DFT results

PET-OMat-S (machine-learned potential) predicts that ScCoTiSi2 (space group C2/m) (+3% (100) biaxial strain) has a mean atomic volume of 16 Å³ per atom.